Q: What does revPBE+D3(BJ) give for a Mg-on-Cu substitution ($\mathrm{Mg_{Cu}}$) in orthorhombic lanthanum copper oxysulfide in Cmme (under +0.5% of biaxial strain in the (110) plane, 25% Mg) (remark: doubtful: the moment doesn't fit the electron count, so bands are partly filled on this k-mesh)?
A: The net spin moment of the cell is 0.651 μB and the largest spin moment on one atom is 0.023 μB.

Q: What does DFT-PBEsol give for orthorhombic BaSr$_2$Zr$_2$SnO$_9$ in Cmmm?
A: The electron effective mass is 0.52 m_e.

Task: estimate the DFT-r2SCAN result for the (010) orthorhombic TiMoCo surface in Ima2 (8.8 Å film).
Answer: work function 3.65 eV

Q: What does DFT (LDA) give for a two-dimensional crystal of monoclinic Sn$_2$Ge$_2$S$_3$Te in Pm (1 layer)?
A: The calculated smallest direct gap is 0.855 eV.

Q: What does DFT-PBE give for Hf substituting for Nb (site 1 of 2) in TaNb2BiO10 in Amm2 (1 in 4)?
A: The net spin moment of the cell is 1 μB and the largest spin moment on one atom is 0.179 μB.

Task: estimate the MACE-MPA-0+D3(BJ) (machine-learned potential) result for orthorhombic HfTiN$_2$Br$_2$ in Pmm2.
Answer: volume 19.3 Å³/atom

Q: What does DFT-PBE give for a Si-on-P substitution ($\mathrm{Si_{P}}$) (site 1 of 3) in orthorhombic NaGe$_3$P$_3$ in Pmc2$_1$ (1 in 12)?
A: The substitution energy is 1.38 eV.

Q: What does DFT (LDA) give for the (11-20) rhombohedral YTaC$_2$ surface in R-3m (8.1 Å film)?
A: The work function is 3.68 eV.

Task: estimate the DFT-PBE result for a Ga-on-Si substitution ($\mathrm{Ga_{Si}}$) in tetragonal Zr$_2$SnSiO$_8$ in I-4m2 (1 in 4).
Answer: substitution energy 5.27 eV

Task: estimate the rVV10 result for rhombohedral Ti$_4$PdPt$_3$SnSi$_3$ in R3m (remark: doubtful: it includes the strain energy of another functional's geometry).
Answer: energy of mixing from Ti4PdPt3Sn4 and Ti4PdPt3Si4 in the P-43m structure 21.83 meV/atom

Task: estimate the DFT-HSE06 result for orthorhombic Na$_2$LiS$_3$ in Amm2.
Answer: calculated band gap 1.57 eV

Task: estimate the r2SCAN+D4 result for a (110) slab of stishovite (silica) (5.9 Å film).
Answer: electron affinity 3.49 eV
In experiments on SiO2 (phase not stated), the electron affinity is 0.9 eV.